formula  space group  case  theory  remark  result
nickel chloride  P6_3mc  Al_{Ni}, substituted fraction x = 1/18  r²SCAN+rVV10  -  net spin magnetization integrated over the cell 33 μB; highest spin magnetic moment among all atomic sites 1.591 μB
B8N3P4As  Pmm2  Ge_{B} (site 1 of 6), substituted fraction x = 1/32  SCAN+rVV10  -  net spin magnetization integrated over the cell 1 μB; highest spin magnetic moment among all atomic sites 0.259 μB
CrLiRbO4  P31c  neutral v_{Rb}, 42 atoms per supercell  DFT-PBEsol  -  net spin magnetization integrated over the cell 1 μB; highest spin magnetic moment among all atomic sites 0.068 μB
calcium titanate  Imma  neutral v_{Ti}, 40 atoms per supercell  SCAN+rVV10  doubtful: the moment doesn't fit the electron count, so bands are partly filled on this k-mesh  net spin magnetization integrated over the cell 3.821 μB; highest spin magnetic moment among all atomic sites 0.631 μB
lanthanum yttrium oxide  R-3  Sr_{Y}, substituted fraction x = 1/6  DFT-PBEsol  -  net spin magnetization integrated over the cell 0.979 μB; highest spin magnetic moment among all atomic sites 0.131 μB
L12 Pt3V  -  Ge_{V}, substituted fraction x = 1/8  DFT (r2SCAN)  doubtful  net spin magnetization integrated over the cell 9.439 μB
InGaAl2S6  R3  Hg substituting for Al (site 1 of 2), 1 in 6  r²SCAN+D4  -  net spin magnetization integrated over the cell 1 μB; highest spin magnetic moment among all atomic sites 0.092 μB
Cu2B2S3Se  C2  P_{S} (site 2 of 2), substituted fraction x = 1/12  r²SCAN+rVV10  -  net spin magnetization integrated over the cell 0.943 μB; highest spin magnetic moment among all atomic sites 0.151 μB
scandium aluminate perovskite  -  Ge_{Al}, Ge doping level: 25%  vdW-DF  doubtful  net spin magnetization integrated over the cell 0.432 μB; highest spin magnetic moment among all atomic sites 0.136 μB
Cd8S5SeTe2  Pmm2  As substituting for Te, 1 in 4  DFT (r2SCAN)  doubtful  net spin magnetization integrated over the cell 0.333 μB; highest spin magnetic moment among all atomic sites 0.119 μB
chalcopyrite zinc germanium phosphide  I-42d  Co_{Zn}, substituted fraction x = 1/8  r²SCAN+rVV10  -  net spin magnetization integrated over the cell 3 μB; highest spin magnetic moment among all atomic sites 2.081 μB
IrCa4O6  R-3c  Sn_{Ir}, substituted fraction x = 1/4  DFT (r2SCAN)  -  net spin magnetization integrated over the cell 3 μB; highest spin magnetic moment among all atomic sites 0.573 μB
CdI2  -  Ag substituting for Cd in a sheet, 1 in 12  DFT-PBEsol  -  net spin magnetization integrated over the cell 1 μB; highest spin magnetic moment among all atomic sites 0.184 μB
tetragonal LaVO4  I41/amd  Fe substituting for V, 1 in 6  r²SCAN+rVV10  -  net spin magnetization integrated over the cell 3 μB; highest spin magnetic moment among all atomic sites 2.172 μB
zinc tantalate  P4_2/mnm  Mn_{Ta}, substituted fraction x = 1/8  DFT (r2SCAN)  doubtful: the moment doesn't fit the electron count, so bands are partly filled on this k-mesh  net spin magnetization integrated over the cell 2.866 μB; highest spin magnetic moment among all atomic sites 2.761 μB
rhombohedral LaAlO3  R-3c  Pb substituting for Al, 7.14% Pb  vdW-DF-cx  -  net spin magnetization integrated over the cell 1 μB; highest spin magnetic moment among all atomic sites 0.275 μB
CdMg3F8  Cmmm  neutral v_{Mg} (site 1 of 2), 24 atoms per supercell  DFT (r2SCAN)  -  net spin magnetization integrated over the cell 2 μB; highest spin magnetic moment among all atomic sites 0.284 μB
indium vanadate-V  -  P_{O} (2-fold site), P doping level: 3.12%  hybrid DFT (HSE06)  -  net spin magnetization integrated over the cell 1 μB; highest spin magnetic moment among all atomic sites 0.965 μB
copper(I) dicyanamide  Cmcm  As_{Cu}, substituted fraction x = 1/6  rev-vdW-DF2  doubtful: the moment doesn't fit the electron count, so bands are partly filled on this k-mesh  net spin magnetization integrated over the cell 1.625 μB; highest spin magnetic moment among all atomic sites 0.519 μB
cadmium silicon phosphide chalcopyrite  -  Ti_{Cd}, substituted fraction x = 1/10  PBEsol+U  -  net spin magnetization integrated over the cell 2 μB; highest spin magnetic moment among all atomic sites 1.303 μB
Cd3PI3  Pm  Ga_{Cd} (site 2 of 3), substituted fraction x = 1/12  DFT (r2SCAN)  -  net spin magnetization integrated over the cell 1 μB; highest spin magnetic moment among all atomic sites 0.246 μB
BaCuSi2O6  I4/mmm  neutral H interstitial, 40-atom cell  DFT-PBEsol  -  net spin magnetization integrated over the cell 5 μB; highest spin magnetic moment among all atomic sites 0.789 μB
Nb2MoO8  P1  Zr substituting for Nb (site 2 of 2), 1 in 6  hybrid DFT (HSE06)  doubtful  net spin magnetization integrated over the cell 0.334 μB; highest spin magnetic moment among all atomic sites 0.170 μB
open-framework silicon (Si24)  -  Ag_{Si} (site 1 of 3), Ag doping level: 2.78%  WC  doubtful: the moment doesn't fit the electron count, so bands are partly filled on this k-mesh  net spin magnetization integrated over the cell 0.698 μB; highest spin magnetic moment among all atomic sites 0.056 μB